Calculations on thoreaulite (SnTa₂O₆) with DD-r2SCANH with spin-orbit coupling yield a DD-r²SCANH direct–fundamental gap difference Eg,dir − Eg of 0.02 eV.
Calculations on a Na₂ReO₃(10-11) slab (P6₃/mcm, hexagonal) with r2SCAN yield a surface energy per unit area of 0.6 J m-2.
With optB86b-vdW, we obtain for GaAl₁₆As₁₅S₄₈ (Cm, monoclinic) an E_form of -0.6 eV per atom.
With r2SCAN, we obtain for Zr4Co (I4/mmm) an E_form of -0.1 eV per atom.
Calculations on NdBiOS₂ (P4/nmm, tetragonal) with r2SCAN+rVV10 yield an E_form of -1.9 eV per atom.
With r2SCAN, we obtain for Ca₅InAl₅ (P-6m2, hexagonal) a bulk modulus K of 44 GPa.
With r2SCAN, we obtain for Niᵢ in Hf₂B₃ (Cmcm, orthorhombic) (remark: with one B atom pushed out of its site) an excess volume of the cell with one added Ni atom over the pristine cell of 16.4 Å3.
Calculations on La₃NI₃ (I4₁32, cubic) with r2SCAN+rVV10 yield an area-averaged γ of the equilibrium crystal shape (ECS) of 0.43 J m-2, a Wulff shape flatness of 1, a crystal elongation from the Wulff construction of 1 and a formation energy of a 5 nm nanoparticle of -1.430 eV per atom.
Calculations on Tb3AuO6 (P-1) with the study of doping limits (r2SCAN, against HSE06's band edges) yield an n-type doping limit below the conduction band minimum of 0.96 eV and a p-type Fermi-level pinning energy above the valence-band maximum of 0.77 eV.
Calculations on Zn₄SeS₃ (R3m, rhombohedral) with HSE06 yield a calculated band-gap energy of 2.7 eV.
Calculations on Sr16ZrGe15O48 (Fm-3m) (temperature: 300, carriers: electrons, doping: 19) with r2SCAN yield a calculated electronic band gap Eg with SOC included of 2.43 eV.
Calculations on CdIn2SiAs4 (I-42m) with the study of doping limits (r2SCAN, against HSE06's band edges) yield an n-type doping limit below the conduction band minimum of -0.103 eV and a p-type Fermi-level pinning energy above the valence-band maximum of 0.24 eV.